| Compound | Case | Theory | Remark | Result |
|---|---|---|---|---|
| bare (0001) surface of α-Al2O3 | ordered monolayer of the phosphonic acid C6H7O3P (R-PO(OH)2 → RPO3H* + H*, R = phenyl, H* on a surface anion) | optB88-vdW on rev-vdW-DF2 geometries | not checked against measurements; a small difference, which magnifies errors; at one density or more, protons moved, so the layer isn't quite the equation's product; at one density or more, includes a rearrangement of the surface | reaction energy per additional molecule as coverage goes from 2.56 to 3.41 nm⁻² (negative if favourable) -2.3 eV; reaction energy per additional molecule as coverage goes from 3.41 to 5.11 nm⁻² (negative if favourable) -3.6 eV |
| a-Ta2O5 slab with 4.7 surface OH per nm² | inhibitor layer of acetylacetone (enol) (bound by Hacac + OH* → C5H7O2* + H2O), 1.27 nm² supercell | optB88-vdW//r²SCAN+rVV10 | r2SCAN+rVV10 missed its lab check on layers' densities and losses; one patch of a glass that a learned potential made; the slab has a lower form | reaction energy per additional molecule on increasing the coverage from 0 to 0.8 nm⁻² -0.95 eV; reaction energy per additional molecule on increasing the coverage from 0.8 to 1.6 nm⁻² -0.70 eV; reaction energy per additional molecule on increasing the coverage from 1.6 to 2.4 nm⁻² -0.29 eV; reaction energy per additional molecule on increasing the coverage from 2.4 to 3.1 nm⁻² -0.18 eV; reaction energy per additional molecule on increasing the coverage from 3.1 to 3.9 nm⁻² 0.31 eV |
| non-crystalline Si3N4 with areal densities of 4.3 F and 4.3 NH per square nanometre | inhibitor layer of aniline (bound by aniline → C6H6N* + H*, opening a bond of the surface), 1.16 nm² supercell | ωB97M-V//r²SCAN+rVV10 | r2SCAN+rVV10 missed its lab check on layers' densities and losses; one patch of a glass that a learned potential made; the slab has a lower form; this layer may not form | reaction energy per additional molecule on increasing the coverage from 0 to 0.9 nm⁻² -1.62 eV; reaction energy per additional molecule on increasing the coverage from 0.9 to 1.7 nm⁻² -1.33 eV; reaction energy per additional molecule on increasing the coverage from 1.7 to 2.6 nm⁻² -1.32 eV; reaction energy per additional molecule on increasing the coverage from 2.6 to 3.4 nm⁻² -1.01 eV; reaction energy per additional molecule on increasing the coverage from 3.4 to 4.3 nm⁻² -0.61 eV |
| clean Mo(110) | ordered monolayer of the thiol C12H10S (R-SH → RS* + ½ H2, R = biphenyl-4-yl) | optB88-vdW on rev-vdW-DF2 geometries | not checked against measurements; a small difference, which magnifies errors | reaction energy per additional molecule as coverage goes from 3.58 to 4.09 nm⁻² (negative if favourable) -2.5 eV; reaction energy per additional molecule as coverage goes from 4.09 to 4.77 nm⁻² (negative if favourable) -4.1 eV |
| bare (001)-oriented monoclinic WO3 surface | ordered monolayer of the amine C6H7N (R-NH2 → RNH2*, R = phenyl) | rev-vdW-DF2 | not checked against measurements; a small difference, which magnifies errors | reaction energy per additional molecule as coverage goes from 1.84 to 3.69 nm⁻² (negative if favourable) -1.5 eV |
| α-quartz SiO2(0001) surface with a geminal silanol density of 9.7 nm⁻² | ordered monolayer of the silanetriol C6H7F9O3Si (O-H* + R-Si(OH)3 → O-Si(OH)2R* + H2O, R = 1H,1H,2H,2H-perfluorohexyl) | r²SCAN+rVV10 on rev-vdW-DF2 geometries | not checked against measurements; the silanes aren't cross-linked; a small difference, which magnifies errors | reaction energy per additional molecule as coverage goes from 2.44 to 3.25 nm⁻² (negative if favourable) -0.6 eV |
| pristine TiN(100) | ordered monolayer of the phosphonic acid C12H27O3P (R-PO(OH)2 → RPO3H* + ½ H2, R = dodecyl) | BEEF-vdW on rev-vdW-DF2 geometries | not checked against measurements; a small difference, which magnifies errors | reaction energy per additional molecule as coverage goes from 3.20 to 3.74 nm⁻² (negative if favourable) -1.6 eV; reaction energy per additional molecule as coverage goes from 3.74 to 4.48 nm⁻² (negative if favourable) -4.5 eV |
| clean anatase TiO2(101) surface | ordered monolayer of the carboxylic acid C19H38O2 (R-COOH → RCOO* + H*, R = octadecyl, H* on a surface anion) | BEEF-vdW on rev-vdW-DF2 geometries | not checked against measurements; a small difference, which magnifies errors | reaction energy per additional molecule as coverage goes from 2.58 to 3.45 nm⁻² (negative if favourable) -2.0 eV; reaction energy per additional molecule as coverage goes from 3.45 to 5.17 nm⁻² (negative if favourable) -1.8 eV |
| clean Rh(111) | ordered monolayer of the thiol C18H38S (R-SH → RS* + ½ H2, R = octadecyl) | rev-vdW-DF2 | not checked against measurements; a small difference, which magnifies errors | reaction energy per additional molecule as coverage goes from 4.02 to 4.60 nm⁻² (negative if favourable) -2.8 eV; reaction energy per additional molecule as coverage goes from 4.60 to 5.36 nm⁻² (negative if favourable) -2.1 eV |
| clean Cu(110) | inhibitor layer of aniline (bound by aniline → C6H6N* + ½ H2), 1.08 nm² supercell | RPBE//r²SCAN+rVV10 | r2SCAN+rVV10 missed its lab check on layers' densities and losses | reaction energy per additional molecule on increasing the coverage from 0 to 0.9 nm⁻² 0.63 eV; reaction energy per additional molecule on increasing the coverage from 0.9 to 1.9 nm⁻² 1.08 eV; reaction energy per additional molecule on increasing the coverage from 1.9 to 2.8 nm⁻² -0.17 eV; reaction energy per additional molecule on increasing the coverage from 2.8 to 3.7 nm⁻² 0.50 eV; reaction energy per additional molecule on increasing the coverage from 3.7 to 4.6 nm⁻² 1.89 eV |
| a-HfO2 slab with 6.7 surface OH per nm² | inhibitor layer of aniline (bound by aniline + OH* → C6H6N* + H2O), 1.19 nm² supercell | optB88-vdW//r²SCAN+rVV10 | r2SCAN+rVV10 missed its lab check on layers' densities and losses; one patch of a glass that a learned potential made | reaction energy per additional molecule on increasing the coverage from 0 to 0.8 nm⁻² 0.24 eV; reaction energy per additional molecule on increasing the coverage from 0.8 to 1.7 nm⁻² 0.17 eV; reaction energy per additional molecule on increasing the coverage from 1.7 to 2.5 nm⁻² 0.20 eV; reaction energy per additional molecule on increasing the coverage from 2.5 to 3.3 nm⁻² 0.17 eV |
| clean Co(0001) | ordered monolayer of the alkyne C10H18 (R-C≡CH → RCC* + ½ H2, R = octyl) | r²SCAN+rVV10 on rev-vdW-DF2 geometries | not checked against measurements; a small difference, which magnifies errors | reaction energy per additional molecule as coverage goes from 3.81 to 4.76 nm⁻² (negative if favourable) -2.5 eV; reaction energy per additional molecule as coverage goes from 4.76 to 5.44 nm⁻² (negative if favourable) -2.1 eV |
| clean W(110) | ordered monolayer of the thiol C10H5F17S (R-SH → RS* + ½ H2, R = 1H,1H,2H,2H-perfluorodecyl) | r²SCAN+rVV10 on rev-vdW-DF2 geometries | not checked against measurements; a small difference, which magnifies errors | reaction energy per additional molecule as coverage goes from 2.36 to 2.83 nm⁻² (negative if favourable) -2.9 eV; reaction energy per additional molecule as coverage goes from 2.83 to 3.54 nm⁻² (negative if favourable) -3.6 eV |
| pristine Cu2O(111) | ordered monolayer of the alcohol C12H26O (R-OH → RO* + H*, R = dodecyl, H* on a surface anion) | rev-vdW-DF2 | not checked against measurements; a non-stoichiometric surface may be more stable; a small difference, which magnifies errors; at one density or more, not every molecule is bonded to the surface; at one density or more, protons moved, so the layer isn't quite the equation's product; at one density or more, includes a rearrangement of the surface | reaction energy per additional molecule as coverage goes from 3.23 to 4.84 nm⁻² (negative if favourable) -1.7 eV |
| clean Ag(111) | ordered monolayer of the thiol C12H26S (R-SH → RS* + ½ H2, R = dodecyl) | rev-vdW-DF2 | not checked against measurements; without the metal adatoms that real thiolates bind; a small difference, which magnifies errors | reaction energy per additional molecule as coverage goes from 3.97 to 4.63 nm⁻² (negative if favourable) -1.7 eV; reaction energy per additional molecule as coverage goes from 4.63 to 5.56 nm⁻² (negative if favourable) -1.5 eV |
| Si(111):H (1 H per topmost Si) | ordered monolayer of the alkene C14H12 (Si-H* + R-CH=CH2 → Si-CH2CH2R*, R = biphenyl-4-yl) | BEEF-vdW on rev-vdW-DF2 geometries | not checked against measurements; a small difference, which magnifies errors | reaction energy per additional molecule as coverage goes from 3.13 to 3.91 nm⁻² (negative if favourable) -2.2 eV; reaction energy per additional molecule as coverage goes from 3.91 to 5.21 nm⁻² (negative if favourable) 1.5 eV |
| bare Au(111) | ordered monolayer of the thiol C12H10S (R-SH → RS* + ½ H2, R = biphenyl-4-yl) | r²SCAN+rVV10 on rev-vdW-DF2 geometries | not checked against measurements; without the metal adatoms that real thiolates bind; without the herringbone reconstruction; a small difference, which magnifies errors | reaction energy per additional molecule as coverage goes from 3.43 to 3.92 nm⁻² (negative if favourable) -0.3 eV; reaction energy per additional molecule as coverage goes from 3.92 to 4.58 nm⁻² (negative if favourable) -0.4 eV |
| a-MoO3 surface (4.1 OH nm⁻²) representing the native oxide of molybdenum | inhibitor layer of aniline (bound by aniline + OH* → C6H6N* + H2O), 1.46 nm² supercell | HSE06-D3(BJ)//r²SCAN+rVV10 | r2SCAN+rVV10 missed its lab check on layers' densities and losses; one patch of a glass that a learned potential made; this layer may not form | reaction energy per additional molecule on increasing the coverage from 0 to 0.7 nm⁻² -0.26 eV; reaction energy per additional molecule on increasing the coverage from 0.7 to 1.4 nm⁻² 0.23 eV; reaction energy per additional molecule on increasing the coverage from 1.4 to 2 nm⁻² -0.14 eV; reaction energy per additional molecule on increasing the coverage from 2 to 2.7 nm⁻² -0.12 eV; reaction energy per additional molecule on increasing the coverage from 2.7 to 3.4 nm⁻² 0.83 eV |
| clean Ru(0001) | ordered monolayer of the alcohol C8H18O (R-OH → RO* + ½ H2, R = octyl) | r²SCAN+rVV10 on rev-vdW-DF2 geometries | not checked against measurements; a small difference, which magnifies errors | reaction energy per additional molecule as coverage goes from 3.97 to 4.54 nm⁻² (negative if favourable) -1.9 eV; reaction energy per additional molecule as coverage goes from 4.54 to 5.29 nm⁻² (negative if favourable) -1.0 eV |
| 4H-SiC(0001), with one OH on each top Si atom | ordered monolayer of the silanetriol C18H40O3Si (O-H* + R-Si(OH)3 → O-Si(OH)2R* + H2O, R = octadecyl) | r²SCAN+rVV10 on rev-vdW-DF2 geometries | not checked against measurements; on the hexagonally stacked one of this polytype's two terraces; the silanes aren't cross-linked; a small difference, which magnifies errors; at one density or more, a proton has passed between the heads, so the equation gives their average form | reaction energy per additional molecule as coverage goes from 3.49 to 4.07 nm⁻² (negative if favourable) -2.2 eV |
| bare TiSi2 (C54) (001) | inhibitor layer of (dimethylamino)trimethylsilane (bound by SiMe3(NMe2) → SiC3H9* + C2H6N*), 1.57 nm² supercell | r²SCAN+rVV10 | this method missed its lab check on layers' densities and losses; the slab has a lower form | reaction energy per additional molecule on increasing the coverage from 0 to 0.6 nm⁻² -1.38 eV; reaction energy per additional molecule on increasing the coverage from 0.6 to 1.3 nm⁻² -1.20 eV |
| (0001) surface of wurtzite CoO bearing 5.7 bridging OH groups per square nanometre, representing cobalt native oxide | inhibitor layer of acetic acid (bound by AcOH + OH* → C2H3O2* + H2O), 1.40 nm² supercell | r²SCAN+rVV10 | this method missed its lab check on layers' densities and losses | reaction energy per additional molecule on increasing the coverage from 0 to 0.7 nm⁻² -0.93 eV; reaction energy per additional molecule on increasing the coverage from 0.7 to 1.4 nm⁻² -0.95 eV; reaction energy per additional molecule on increasing the coverage from 1.4 to 2.1 nm⁻² -0.93 eV; reaction energy per additional molecule on increasing the coverage from 2.1 to 2.8 nm⁻² -1.00 eV; reaction energy per additional molecule on increasing the coverage from 2.8 to 3.6 nm⁻² -0.97 eV; reaction energy per additional molecule on increasing the coverage from 3.6 to 4.3 nm⁻² -1.00 eV |